amorphous SiO2 surface with an OH density of 4.1 nm⁻², reaction O-[C3H9Si]* + Ir(acac)3 → O-Ir(acac)2* + [C3H9Si]acac (Ir(acac)3 = tris(acetylacetonato)iridium) at a full inhibitor layer of (dimethylamino)trimethylsilane (bound by SiMe3(NMe2) + H* → SiC3H9* + C2H7N; 2.8 per nm²), surface cell area 1.45 nm², p = 10 Pa by transition-state theory on HSE06-D3(BJ)//r²SCAN+rVV10 (remark: not checked against measurements; crowded by its periodic images; from a constrained structure, not a true saddle; one patch of a glass that a learned potential made; the final products' energy is unknown; the slab has a lower form; with estimated vibrations) → log10 of the site-normalised net rate (s⁻¹) at 150 °C, parallel reactions not considered -58.8, log10 of the site-normalised net rate (s⁻¹) at 250 °C, parallel reactions not considered -48.4, log10 of the site-normalised net rate (s⁻¹) at 350 °C, parallel reactions not considered -41.4